Computed values

Al2Ni2PtRu (#99), neutral Pt on the Al site (8-fold site), supercell size: 24 atoms by v2-sregTM → average DOS within approximately ±0.4 eV of the Fermi level 0.868 states/eV per atom
Zn2PSb2As (#9) by PET-OMAD-S (machine-learned potential) → formation energy 0.0 eV per atom
Hf2TiMo3N6 (P1) by r²SCAN → unit-cell parameter a 5.067 angstrom, b 5.067 angstrom, unit cell dimension c 6.403 angstrom
Rh3Ir (110) (#47), 4.4 Å thick film by DFT-LDA (remark: doubtful: it includes the strain energy of another functional's geometry) → surface energy per unit area 2.7 J/m2
AgAlS2 (P3m1), Bi substituting for Ag, 1 in 9 by DD-r²SCANH (remark: doubtful) → calculated largest eigenvalue gap in the neighborhood of the Fermi level 1.192 eV [measured: undoped AgAlS2 (chalcopyrite, I-42d): band gap 3.13 eV]
NaRbO (100) (#129), 8.1 Å thick film by HSE → mean NN distance 2.392 angstrom, height difference between the highest and lowest nuclei in the film 8.644 angstrom, minimum nearest-neighbour distance 2.257 angstrom
TiWHf2O8 (001) (#71), 10.1 Å thick film by GGA-PBEsol → average DOS within approximately ±0.2 eV of the Fermi level 0.335 states/eV per atom, spin polarisation in the vicinity of the Fermi level 52.21 %, maximum spin magnetic moment on a single atom 0.980 μ_B
Y3GeC (100) (#63), 5.5 Å thick film by r²SCAN+SOC (remark: doubtful: the cells may differ in a second way, such as a distortion that only some of them made, so their differences needn't come from the stated change) → surface energy per unit area 1.4 J/m2
Ti4NiAl7 (Immm), neutral B interstitial, 36-atom cell, from the pure elements by HSE (remark: doubtful: it includes the strain energy of another functional's geometry) → energy of formation 0.5 eV
monoclinic wolframite-type CuWO4 (P2/c), (001) surface, 7.5 Å film by r²SCAN (remark: not the ground state) → total magnetic moment per atom 0.2 Bohr magnetons per atom
WVTaSi6 (010) (#42), 4.0 Å thick film by GGA-PBEsol → surface energy per unit area 2.4 J/m2
GaAl2N2As (P3m1), Zn substituting for Al (site 3 of 4), 1 in 16 by rMS-RPBEl (remark: doubtful: it includes the strain energy of another functional's geometry) → substitutional energy 1.0 eV
ZnGaSnSb3 (Imm2), neutral Sn-on-Ga antisite, 30-atom cell, from the pure elements by r²SCAN (remark: doubtful) → energy of formation 0.8 eV
Cu3Y2Si (#25), substitutional In on the Si site, 1 in every 4 substituted by r²SCAN → average DOS within approximately ±0.4 eV of the Fermi level 0.543 states/eV per atom
CrMo2W (110) (#123), 8.7 Å thick film by HSE → calculated bandgap 0.0 eV
Zn5Mn2 (001) (#15), 10.2 Å thick film by r²SCAN (remark: not the ground state) → surface energy per unit area 1.4 J/m2
MgCO3 (#150), neutral vacant Mg site (site 1 of 2), supercell size: 45 atoms by optB88-vdW → cell spin magnetic moment 2 μ_B, maximum spin magnetic moment on a single atom 0.172 μ_B
Zn2Pt3 (0001) (#166), 10.6 Å thick film by r²SCAN → average DOS within approximately ±0.2 eV of the Fermi level 0.477 states/eV per atom
TaNaOCl4 (#12) by optB88-vdW → lowest zone-center optical phonon frequency (negative if imaginary) 15.62 cm-1
Mg2ZnSnSe4 (I-42m) by HSE → mean atomic volume 28 Å3/atom
Al4NbTi2Ta (#139) by r²SCAN+SOC → calculated bandgap 0.0 eV
Cs2SrMnBr6 (P-3m1), (10-10) surface, 6.7 Å film by HSE → total magnetic moment per atom 0.5 Bohr magnetons per atom
antifluorite Mg2Ge, substitutional vanadium on the Mg site, 1 in every 32 substituted by GGA-PBEsol (remark: doubtful: the moment doesn't fit the electron count, so bands are partly filled on this k-mesh) → cell spin magnetic moment 2.251 μ_B, maximum spin magnetic moment on a single atom 1.969 μ_B
Ga3SeS2 (Cm), sheet, 2 layers by HSE06+D3(BJ) → calculated bandgap 2.7 eV